We ran PBE+D4 on a neutral S vacancy (site 1 of 8) in CdHgS8Zn6 (space group P3m1, no. 156) (48-atom supercell, referenced to the pure elements) (remark: doubtful: it includes the strain energy of another functional's geometry) and found that its formation energy is 1.84 eV.
We ran MACE-MPA-0 (machine-learned potential) on the (11-20) surface of GaInO4Zn (space group R3m, no. 160) (film thickness 5.0 Å) and found that its surface energy is 1.09 J/m².
We ran PBEsol on the (001) surface of CrB-type ScSi (space group Cmcm, no. 63) (film thickness 12.7 Å) and found that its mean distance to the nearest neighbour is 2.567 Å, its distance between the film's outermost nuclei is 11.19 Å and its shortest distance between two atoms is 2.362 Å.
We ran LDA on PdSe (space group P6_3/mmc, no. 194) (remark: doubtful: it includes the strain energy of another functional's geometry) and found that its formation energy is -0.30 eV per atom.